First-principles data

| Crystal | Symmetry | Method | Calculated monolayer bandgap E$_{g}$ [eV] |
|---|---|---|---|
| C$_{16}$H$_{10}$O$_{10}$Zn$_{2}$ | P-1, No. 2 | HSE06 hybrid DFT | 3.45 |
| TaO$_{2}$At | Cmcm, No. 63 | HSE06 hybrid DFT | 0.91 |